Ac3La (No. 221) by PBEsol → average volume per atom 39.9 Å³/atom
Ni6CuAgAl4 (No. 139) by HSE06 → average volume per atom 12.0 Å³/atom
B2 ruthenium aluminide, Ru-site Lu (Lu_Ru), site fraction 1/16 by WC → density of states N(E) averaged over approximately E_F ± 0.4 eV 0.764 states/eV per atom
YWN3(001) slab (No. 63), 9.0 Å thin film by HSE06 → CBM depth below vacuum 4.59 eV
MgPdAu6 (I4/mmm), (100) surface, 8.0 Å film by r2SCAN → average nearest-neighbor distance ⟨d_NN⟩ 2.803 Å, distance between the top and bottom atomic planes of the slab 6.050 Å, minimum nearest-neighbour distance 2.757 Å
MoIrAl (Imma), (100) surface, 13.7 Å film by HSE06 → theoretical electronic band gap 0.00 eV
Hf6VAs2 (No. 157), Hf-site Nb (Nb_Hf) (12-fold site), site fraction 1/18 by r2SCAN+SOC (remark: doubtful: it includes the strain energy of another functional's geometry) → energy of substitution -0.08 eV
W2Mo (No. 65), neutral W monovacancy (V_W) (next to 4 Mo and 4 W), 24-atom supercell, W-rich conditions by r2SCAN-L (remark: doubtful: it includes the strain energy of another functional's geometry) → formation enthalpy 3.26 eV
Ti2Ir6B (No. 225), Ti-site vanadium, site fraction 1/8 by r2SCAN-L → density of states N(E) averaged over approximately E_F ± 0.4 eV 0.519 states/eV per atom
Cs3FeBr5 (No. 140), Br-site Se (Se_Br) (next to 1 Fe), site fraction 1/20 by r2SCAN+rVV10 → net spin magnetisation per cell 17 Bohr magnetons, max. atomic spin moment m_s 3.694 Bohr magnetons
CsTaP2O8 (C2/m) by HSE06 (remark: doubtful) → harmonic average of the effective mass of holes over crystal directions 3.950 m₀
Cu6Hf2ZrAs6 (P-31m) by PET-OMAD-S (machine-learned potential) → bulk modulus 119 GPa
Y2BiO2 (No. 139) by AM05 → density of states N(E) averaged over approximately E_F ± 0.4 eV 0.126 states/eV per atom
Pt3SSe2Te3 (No. 8), neutral Se monovacancy (V_Se) (site 2 of 2), cell size N_atoms = 27 by HSE06 → density of states N(E) averaged over approximately E_F ± 0.4 eV 0.223 states/eV per atom
HfMnIrRh (F-43m) by PBEsol → heat of formation -0.55 eV per atom
ordered LaAs0.5Sb0.5(11-20) slab (No. 194), 11.0 Å thin film by HSE06 (remark: doubtful: the gap is so narrow that the bands may be crossed or inverted) → theoretical minimum vertical band gap 0.273 eV
InAl3Sb4 (R3m), (11-20) surface, 11.1 Å film by LDA → CBM depth below vacuum 4.23 eV
Ta3W2C5 (Immm) by r2SCAN → density of states N(E) averaged over approximately E_F ± 0.2 eV 0.356 states/eV per atom
Co25Pb2 (No. 71), dopants on nearby sites by EAM (force field) → pair interaction energy (negative = attractive) -0.461 eV
Ba3Mg2Cu2Sb4 (No. 164), Ba-site Sr (Sr_Ba) (12-fold site), site fraction 1/12 by r2SCAN → theoretical largest spacing between adjacent energy levels near the Fermi level 0.379 eV, theoretical HOMO-LUMO gap 0.379 eV
Fe2Pt5Ni3 (C2/m) by r2SCAN → magnetic moment 1.09 μ_B/atom
Au3Cu7 (No. 12) by r2SCAN+SOC → density of states N(E) averaged over approximately E_F ± 0.2 eV 0.276 states/eV per atom
MgAg5Zn (P4/mmm), neutral Zn-on-Ag antisite (11-fold site), 28-atom cell by r2SCAN+D3(BJ)-ATM → density of states N(E) averaged over approximately E_F ± 0.4 eV 0.291 states/eV per atom
NbMoWCrN2 (P4mm) by PBEsol+SOC → magnetic moment 0.27 μ_B/atom